Computed values

Formula; Space group; System; Method; Remark; Result
(0001) hexagonal SrHg3 surface; P6_3/mmc; 7.6 Å thin film; PBEsol; doubtful; mean density of states in a window of roughly ±0.2 eV centred on E_F 0.710 states/eV per atom
PtSe2; R-3m; sheet, 1 layer; vdW-DF; -; electron affinity χ 4.47 eV
Mg4Se3S; R3m; -; PBEsol; -; volume 31.7 Å³ per atom
triclinic Hf3Zr2C3N2; P1; neutral hafnium monovacancy (site 3 of 3), 30-atom cell, chemical potentials of the pure elements; r2SCAN; -; energy of formation 8.06 eV